Task: estimate the DFT-r2SCAN result for a (11-26) slab of Zn7Ta6 (R-3m).
Answer: E_vac − E_F 4.38 eV

Task: estimate the r2SCAN+rVV10 result for a (102) slab of Sn3KAs3 (Pnma).
Answer: surface formation energy 0.49 J/m2

Q: What does DFT-HSE06 give for CrZr3(P2O7)4 (P1)?
A: The calculated direct band gap is 2.21 eV.

Q: What does r2SCAN+rVV10, against HSE06's band edges give for Ni(i) in wurtzite InSb?
A: The donor transition level below the conduction band minimum is 0.18 eV and the deepest defect energy level (above the VBM or below the CBM, whichever is closer) is 0.18 eV.

Task: estimate the DFT-HSE06 result for ZnCu2SiO4 (Pc).
Answer: calculated energy gap 1.77 eV

Task: estimate the DFT-r2SCAN result for Dy2S3 (Pnma) (remark: 4f moments left out).
Answer: total magnetic moment per atom 0.00 μB per atom

Q: What does DFT-PBEsol give for WNbTa (Fmm2)?
A: The total magnetic moment per atom is 0.00 μB per atom.

Q: What does r2SCAN+rVV10 give for Zr2BS (R-3m)?
A: The Wulff-shape surface energy Σγ_hkl A_hkl/ΣA_hkl is 1.569 J/m2, the dominant facet family's share of the equilibrium crystal shape (ECS) area is 88 %, the Wulff shape flatness is 1.09, the elongation of the equilibrium crystal habit is 1, the sphericity of the equilibrium crystal shape is 0.84 and the 5 nm particle formation energy is -1.152 eV/atom.

Q: What does DFT-r2SCAN give for interstitial Zn in Ni13Pd2 (P-1) (remark: with one Ni atom pushed out of its site, with the framework broken)?
A: The binding energy E_b of one inserted Zn atom is -0.42 eV.

Task: estimate the r2SCAN+U result for CrGe2O6 (P42/mnm).
Answer: cell volume per atom 9.4 Å³/atom

In the lab, HfO2 (monoclinic, P21/c) shows a formation enthalpy of -3.845 eV/atom (298 K).
Task: estimate the DFT-r2SCAN result for HfO2 (Cc) (spin-paired calculation).
Answer: ΔH_f -3.77 eV/atom

Q: What does r2SCAN+rVV10 give for ZnIn2SnAs4 (I-42m)?
A: The bulk elastic modulus is 62 GPa.